Calculated properties

BaHN in I4mm
functional: r2SCAN+rVV10
magnetic moment: 0.00 μB per atom

AsAuTh in P4/nmm
functional: r2SCAN+rVV10
magnetic moment: 0.00 μB per atom

BaO5Ra2Zr in Ima2
functional: r2SCAN meta-GGA
magnetic moment: 0.00 μB per atom

SrYPd2 in P4/mmm
functional: DFT-LDA
magnetic moment: 0.00 μB per atom

NiCuSb2 in Pnnm
functional: r2SCAN meta-GGA
magnetic moment: 0.00 μB per atom

GaITe in Pnnm
functional: r2SCAN+rVV10
magnetic moment: 0.00 μB per atom

HoWO4Cl in C2/m
functional: r2SCAN meta-GGA
remark: 4f moments left out
magnetic moment: 0.00 μB per atom

H2N2Th in Pnma
functional: r2SCAN+rVV10
magnetic moment: 0.00 μB per atom